orthorhombic EuOsC₂ (Cmcm) | PBE+U | maximum site-projected spin moment 6.690 Bohr magnetons
ZnMn3O7 (R-3) | PBE | maximum site-projected spin moment 2.925 Bohr magnetons
CdMnTe2 (P3m1) | LDA (remark: not the ground state) | maximum site-projected spin moment 4.718 Bohr magnetons
tetragonal SrNi₃As (P4/nmm) | PBE | maximum site-projected spin moment 0.000 Bohr magnetons